Computed values

With LDA, we obtain for MnFeAuC (space group P2/m) (remark: doubtful: it includes the strain energy of another functional's geometry) a mixing enthalpy with respect to R$\bar{3}$m Mn$_{2}$AuC and R$\bar{3}$m Fe$_{2}$AuC of -9.565 meV/atom.
With r²SCAN+rVV10, we obtain for MnFe$_{3}$Au$_{2}$C$_{2}$ (space group Pm) (remark: doubtful: it includes the strain energy of another functional's geometry) a mixing enthalpy with respect to R$\bar{3}$m Mn$_{2}$AuC and R$\bar{3}$m Fe$_{2}$AuC of 5.063 meV/atom.